compound, space group, measured, theory, magnetization M [Bohr magnetons per atom]
CuCr2S4, C2/m, "CuCr2S4 (normal spinel, Fd-3m): saturation moment per atom 0.654 μB", PBE, 0.00